At the PBE0-D3(BJ)//ωB97X-D3(BJ) (ωB97X-V for some structures) level, the gas-phase reaction Ru(C2H5)Cp(CO)2 + Si(OH)3(Si(OH)3) → Ru(Si(OH)3)(C2H5)(CO)2 + Si(OH)3(cyclo[CHCHCHCHCH]) (second reactant: a molecular model of an oxygen vacancy, which is an Si-Si bond; surface modeled: silica) (remark: not checked against measurements) shows a reaction enthalpy at 298 K of 75.3 kJ/mol.

At the vdW-DF2 level, SiH2(NHtBu)2 adsorbed on W(110), with half a layer of O in threefold hollows (2×1) (molecular adsorbate, areal density 0.59 nm⁻²) (remark: at best metastable, as a reacted form is lower in r2SCAN+rVV10) shows a shortest bond from adsorbate H to surface W of 2.01 Å.

At the r2SCAN meta-GGA level, BAs (F-43m) (under a constant hydrostatic tension of 2 GPa, in tension along [100], other stresses relaxed, stress and strain counted from the hydrostatic state) shows a distance between the B-As neighbours that the load stretches most (at 12.5% tensile strain) of 2.158 Å, a distance between the B-As neighbours that the load stretches most (at 15% tensile strain) of 2.176 Å, a distance between the B-As neighbours that the load stretches most (at 17.5% tensile strain) of 2.196 Å, a distance between the B-As neighbours that the load stretches most (at 20% tensile strain) of 2.217 Å, a distance between the B-As neighbours that the load stretches most (at 22.5% tensile strain) of 2.239 Å and a distance between the B-As neighbours that the load stretches most (at 25% tensile strain) of 2.261 Å.

According to HSE06 on r2SCAN geometries, a Zn atom (bonded to 5 O; to 4 O without the defect; 3.56 Å from the defect) at interstitial H (charge -1; as H on metal; nearest metals Zn at 1.6 Å, Zn at 1.7 Å, Ga at 3.3 Å, Zn at 3.4 Å and Zn at 3.5 Å) in amorphous Ga-Zn-O with Ga:Zn = 1:5 (remark: such values missed their lab check; a learned potential made the glass; usually not the lowest form at this charge; includes a lasting rearrangement of the glass) has a quadrupole coupling C_Q of ⁶⁷Zn of 15.7 MHz.

According to r2SCAN on r2SCAN+rVV10 geometries, the reaction Al-O + NH3 → Al-NH2 + H-O of one molecule with one Al-O bond in amorphous Al2SiO5 (at one 1.7 Å bond picked for a low transition state, with the attacked Al bonded to 4 O, and the leaving O to 2 Al at an angle of 126° to the bond) (remark: barely checked against measurements; a learned potential made the glass; other bonds change too; probably about 0.2 eV too low, to judge by coupled cluster on molecules; the search is unsure in glasses with a metal; the attacked bond doesn't fully break) has a transition-state energy (relative to the free gas and the empty glass) of 0.12 eV.

At the HSE06 on r2SCAN geometries level, an O atom (bonded to 3 In at 2.07 to 2.14 Å) in In-Ga-Zn oxide (amorphous, 10:1:1 metal atomic ratio) (pristine structure from quench run 7) (remark: such values missed their lab check; a learned potential made the glass) shows a quadrupole coupling C_Q of ¹⁷O of 4.94 MHz.

According to RPBE//r2SCAN+rVV10, the reaction Mn* + 2 Cl* + 2 CH3COOH(g) → Mn vacancy + Mn(CH3COO)2(g) + 2 HCl(g) at a top Mn atom (originally bonded to 5 Cl) on MnCl2(10-14) surface (surface area of 1.58 nm² per cell) (remark: r2SCAN+rVV10 missed its lab check on which materials etch) has an overall reaction energy per atom removed of 1.66 eV.

According to rev-vdW-DF2, atomic O adsorbed on Ru(10-15) precovered with 1.2 dmbd per nm² (1.69 nm² cell, dmbd: 2,3-dimethylbutadiene) has a net Bader charge on the adsorbate of -0.84 e, a work function change on adsorption of 0.11 eV and a highest harmonic wavenumber of the adsorbate of 549 cm-1.

According to HISS, V_Ge in alpha-quartz germanium(IV) oxide (total spin moment of 0 μB in the 0 charge state and 1 μB in the -1 charge state, with a metastable structure in the 0 charge state) (remark: a lower electronic state was found; it has rearranged away from the named sites; one charge is never the lowest (negative U); one vibration describes it poorly; the carrier changes its orbital on the way; from an extrapolated curve; such barriers missed their lab check, and real ones can be far lower) has a classical capture barrier from the configuration-coordinate curves (electron capture at charge 0) of 1.05 eV, a Marcus capture barrier (electron capture at charge 0) of 0.20 eV and a Marcus capture barrier (hole capture at charge -1) of 0.06 eV.

At the HSE06 hybrid DFT level, Gd_Al in Al3YN4 (Cm) (chemically ordered alloy, 2a site, 4 N neighbors, mean bond length 1.96 Å) (remark: this charge state isn't settled) shows a distance from the Gd atom to its nearest neighbour, N (charge +1) of 2.23 Å, a displacement of the Gd atom from the lattice site (charge +1) of 0.06 Å, a distance from the Gd atom to its nearest neighbour, N (charge 0) of 2.23 Å and a displacement of the Gd atom from the lattice site (charge 0) of 0.08 Å.

According to DD-r2SCAN, the C_Al-Cl_O complex in alpha-aluminum(III) oxide (R-3c) (most stable configuration of each charge state) (remark: not checked against measurements) has a transition level above valence band (+1/0) of 6.01 eV, a pressure coefficient of the transition level's height above the valence band (+1/0) of 7 meV/GPa and a pressure coefficient of the transition level's depth below the conduction band (+1/0) of 43 meV/GPa.

According to r2SCAN+rVV10 with PBEsol's Born charges and ε∞, rock-salt-structured ZnO with Zn-site Be substitution (1 in 16 f.u.) (stress-free R3m reference state, axes apc ≤ bpc ≤ cpc, monodomain at 0 K, fixed-strain boundary conditions) (remark: this method missed its lab check) has a lowest principal static permittivity of 21.4, a middle principal static permittivity of 22.1 and a highest principal static permittivity of 22.1.

At the PBEsol (partly with r2SCAN force constants) + T-matrix level, Ir_Si in beta-trisilicon tetranitride (P63/m) (charge state +1) (remark: not checked against measurements; the defect's scattering is probably a little low; a charged defect's resonance can depend on the cell's size; this method makes the pure crystal's conductivity far too high) shows a lowest resonant phonon-scattering frequency (sharp or broad, from the scattering phase shifts) of 2.5 THz.

According to optB88-vdW//rev-vdW-DF2, the reaction HI* + O* → OH* + I* on Sc/Si-terminated ScSi(010) (axes c < a < b) (remark: not checked against measurements) has a reaction energy (each species adsorbed separately) of -2.27 eV.

At the PBEsol ΔSCF on HSE06 geometries level, an Al atom (bonded to 5 O at 1.71 to 2.10 Å; 3.3 Å from the defect's centre; 0.9 Å into the amorphous Al2O3 from the interface) at an O vacancy with added F (charge +1; 0.1 Å into the amorphous Al2O3 from the interface) in a stack of amorphous HfO2/amorphous Al2O3 heterostructure (remark: atoms' shifts narrowly missed their lab check; one small model of the interface; includes a wider rearrangement of the stack; atoms move off their sites; the frozen core made Al's shifts 12% off in test molecules) shows a core-level Al 2p binding-energy shift (relative to the mean line inside the amorphous Al2O3 without the defect) of -0.39 eV, an initial-state part of the Al 2p shift (relative to the mean line inside the amorphous Al2O3 without the defect) of -0.17 eV and a final-state (screening) part of the Al 2p shift (relative to the mean line inside the amorphous Al2O3 without the defect) of -0.22 eV.

According to HSE06 hybrid DFT, the La_Hf-Cu_i complex in baddeleyite-type hafnium(IV) oxide (charge -1, spin 1/2, about C1 symmetry, nucleus: Hf with 7 O at 2.03 to 2.29 Å, 4.31 Å from the atom with the most spin) (remark: hardly checked against measurements for such a metal; this charge is never the stable one; the orbital term is left out, and may be large; the isotropic part lacks core polarization) has a principal ¹⁷⁷Hf hyperfine value (smallest in size) of 45.0 MHz, a principal ¹⁷⁷Hf hyperfine value (middle in size) of 45.8 MHz and a principal ¹⁷⁷Hf hyperfine value (largest in size) of 49.7 MHz.

At the binary-encounter-Bethe (BEB) theory on G0W0 levels//ωB97X-D3(BJ) level, gaseous PtI3 (name: platinum triiodide) (remark: not checked against measurements) shows an electron-impact ionization rate coefficient (Maxwellian electrons, kT = 2 eV) of 1.4e-15 m³/s, an electron-impact ionization rate coefficient (Maxwellian electrons, kT = 3 eV) of 9.2e-15 m³/s, an electron-impact ionization rate coefficient (Maxwellian electrons, kT = 5 eV) of 4.9e-14 m³/s and an electron-impact ionization rate coefficient (Maxwellian electrons, kT = 10 eV) of 2.1e-13 m³/s.

At the r2SCAN meta-GGA level, the polar Pca2₁ phase of ZrO2 with 6.25 cat.% La and 6.25 cat.% Nb (-2% biaxially strained (001) film, disorder represented by a single Zr28La2Nb2O64 SQS, concerted polarization flip along the tetragonal pathway) (remark: the same calculation in r2SCAN+rVV10 missed its lab check; real films switch at far lower fields) shows an intrinsic coercive field from the path's steepest slope (forward) of 7.5 MV/cm and an intrinsic coercive field from the path's steepest slope (backward) of 7.5 MV/cm.

According to DFT (PBEsol), the A step (close-packed, with a square microfacet) on the (111) surface of Pt (Fm-3m) (unreconstructed, one layer high, from the vicinal (335) surface with terraces 8.8 Å wide, for the Pt atom with 7 neighbours within 3.32 Å) has an outward displacement from the bulk site (normal to the vicinal surface) of -0.21 Å, a mean change in its bond lengths from the bulk of -2.2 % and a centre of its occupied d states (relative to the Fermi level) of -2.61 eV.

According to G0W0@ωB97X-D3(BJ)//ωB97X-D3(BJ), gaseous Ru(CO)(NH3) (name: ammine(carbonyl)ruthenium) (remark: not checked against measurements) has a binding energy of occupied level 1 (counted from the highest, with levels of like energy grouped) of 6.4 eV, a binding energy of occupied level 2 (counted from the highest, with levels of like energy grouped) of 6.7 eV, a binding energy of occupied level 3 (counted from the highest, with levels of like energy grouped) of 7.1 eV, a binding energy of occupied level 4 (counted from the highest, with levels of like energy grouped) of 7.3 eV, a binding energy of occupied level 5 (counted from the highest, with levels of like energy grouped) of 7.8 eV and a binding energy of occupied level 6 (counted from the highest, with levels of like energy grouped) of 8.0 eV.

At the RPBE on rescaled r2SCAN geometries level, a free-standing [010] NW (diameter 1.02 nm) of titanium monosilicide (Pnma) (longitudinal transport at 300 K, one 20-atom Ti10Si10 unit per period) (remark: not checked against measurements) shows a ballistic conductance (Fermi level shifted by -0.2 eV) of 4.44 G₀, a ballistic conductance (Fermi level shifted by -0.1 eV) of 3.82 G₀, a ballistic conductance (Fermi level shifted by +0.1 eV) of 3.36 G₀ and a ballistic conductance (Fermi level shifted by +0.2 eV) of 3.83 G₀.

According to ωB97X-D3(BJ), the reactant complex of the gas-phase ligand exchange MoO2(C2H5)Cl + Zn(C2H5)2 → MoO2(C2H5)2 + Zn(C2H5)Cl (singlet) has an entropy at 298 K and 1 bar relative to the separated reactants of -186.6 J/(mol K) and a total Hirshfeld charge on the first reactant's atoms of 0.09 e.

At the HSE06 hybrid DFT level, the N_P-V_Ga complex in zinc-blende gallium monophosphide (F-43m) (charge -2, spin 1/2, about C1 symmetry, nucleus: P with 3 Ga at 2.34 to 2.37 Å, with the most spin) (remark: the isotropic part lacks core polarization) shows a principal ³¹P hyperfine value (smallest in size) of 411 MHz, a principal ³¹P hyperfine value (middle in size) of 415 MHz and a principal ³¹P hyperfine value (largest in size) of 832 MHz.

At the r2SCAN+rVV10 level, a free-standing Hf0.5Zr0.5O2 slab (parent phase: tetragonal P42/nmc, orientation: (101), cation layers: 6) (indexed on a 3.6 × 3.6 × 5.2 Å cell, Hf and Zr in alternate planes, with 2 H2O taken up on each face, doped with 2 Y for Hf and 1 O vacancy per 45 Å² cell, dopants in the second cation layer at the face with the higher vacuum level before doping) (remark: not checked against measurements; sensitive to the arrangement of H) shows a mean change on doping in the bond vectors of cation layer 1 (counted from the face with the higher vacuum level before doping) of 0.49 Å, a mean change on doping in the bond vectors of cation layer 2 (counted from the face with the higher vacuum level before doping) of 0.43 Å, a mean change on doping in the bond vectors of cation layer 3 (counted from the face with the higher vacuum level before doping) of 0.44 Å, a mean change on doping in the bond vectors of cation layer 4 (counted from the face with the higher vacuum level before doping) of 0.10 Å, a mean change on doping in the bond vectors of cation layer 5 (counted from the face with the higher vacuum level before doping) of 0.03 Å and a mean change on doping in the bond vectors of cation layer 6 (counted from the face with the higher vacuum level before doping) of 0.04 Å.

According to LAK on r2SCAN geometries, an O atom (bonded to 3 In and 1 Ga; 3.95 Å from the defect) at an O vacancy with one H 4.0 Å away (charge -1; as H on metal; the missing O was bonded to 2 In and 2 Zn; the metals nearest to the vacant site are In at 1.3 Å, In at 1.7 Å, In at 2.8 Å, Zn at 3.8 Å and Ga at 3.8 Å) in In-Ga-Zn oxide (amorphous, 3:1:2 metal atomic ratio) (remark: such values missed their lab check; a learned potential made the glass; metals trap two of the electrons, and in HSE06 such forms are almost never as stable as charge +1) has a quadrupole coupling C_Q of ¹⁷O of -2.01 MHz.

According to DFT (PBEsol), aluminium arsenide (F-43m) (under [111] uniaxial compressive stress) (remark: not checked against measurements; in r2SCAN an instability sets in before the peak) has an ideal compressive strength (first peak of the true stress) of 18.9 GPa and an engineering compressive strain at the peak stress of 21.1 %.

According to r2SCAN meta-GGA, a Zn atom (bonded to 4 O; 2.63 Å from the defect) at interstitial H (charge +1; as a hydroxyl; nearest metals Zn at 2.3 Å, Zn at 2.4 Å, Zn at 2.6 Å, Zn at 2.6 Å and Zn at 2.6 Å) in amorphous In-Zn-O with In:Zn = 1:2 (remark: such values missed their lab check; a learned potential made the glass) has a quadrupole coupling C_Q of ⁶⁷Zn of 20.7 MHz and a field-gradient asymmetry η of 0.46.

At the HSE06 on r2SCAN geometries level, an O atom (bonded to 4 Zn; 3.06 Å from the defect) at an O vacancy holding one H (charge +1; as H on metal; the missing O was bonded to 1 In and 3 Zn; nearest metals In at 2.0 Å, Zn at 2.1 Å, Zn at 2.3 Å, Zn at 3.1 Å and Zn at 3.2 Å) in amorphous In-Zn-O with In:Zn = 1:5 (remark: such values missed their lab check; a learned potential made the glass) shows a quadrupole coupling C_Q of ¹⁷O of 1.80 MHz.

At the r2SCAN + defect scattering theory level, the C_i-V_Cu complex in copper dialuminide (I4/mcm) (remark: not checked against measurements) shows a residual resistivity in the dilute limit (averaged over directions) of 12.3 μΩ cm per at.%, a residual resistivity in the dilute limit (along a) of 12.3 μΩ cm per at.% and a residual resistivity in the dilute limit (along c) of 12.4 μΩ cm per at.%.

According to r2SCAN meta-GGA, an H atom (neighbours Ga at 1.74 Å (which has 4 O), Zn at 1.79 Å (4 O); nearest O at 2.45 and 2.48 Å) at an O vacancy holding one H (charge 0; as H on metal; the missing O was bonded to 2 In and 1 Zn; nearest metals In at 2.0 Å, In at 2.0 Å, Zn at 2.2 Å, Ga at 2.9 Å and Ga at 3.0 Å) in glassy InGaZnO4 (remark: a learned potential made the glass; it may ionize in a larger cell; this form is never the stable one in HSE06) has a net s spin on the atom (in its PAW sphere) of 0.021 electrons.

According to HISS, a vacancy of Ge next to a vacancy of Ge in zinc-blende SiGe (F-43m) (an ordered alloy, net spin 1 μB at charge -1 and 0 μB at charge -2) (remark: the same atoms are lower as another defect; such barriers missed their lab check, and real ones can be far lower) has a Marcus capture barrier (electron capture at charge -1) of 0.05 eV.

At the HSE06 hybrid DFT level, W_Al in wurtzite aluminium nitride (charge -1, spin 2, about Cs symmetry, nucleus: Al with 4 N at 1.85 to 1.91 Å, 2.92 Å from the atom with the most spin, mean of 2 alike) (remark: sensitive to the k-mesh; the isotropic part lacks core polarization) shows an isotropic ²⁷Al hyperfine coupling a of 4.25 MHz and an axial ²⁷Al hyperfine coupling b (A∥ = a + 2b) of 1.12 MHz.